Calculated properties

HSE with spin-orbit coupling, exact exchange interpolated by composition run on −1.2%-strained GaIn₃As₃Sb finished: intervalley separation from Γ to the lowest X or L valley = 0.527 eV